1. Ag1 Sb1 Te1 [C2/m]: r2SCAN+rVV10 enthalpy of formation 0.01 eV per atom
2. Y4IrAu3 [P4/mmm]: r2SCAN meta-GGA enthalpy of formation -0.90 eV per atom
3. Ca2 S1 Sn1 [R-3m]: r2SCAN+rVV10 enthalpy of formation -1.50 eV per atom
4. Ag1 Ca3 In2 [Cmmm]: r2SCAN meta-GGA enthalpy of formation -0.48 eV per atom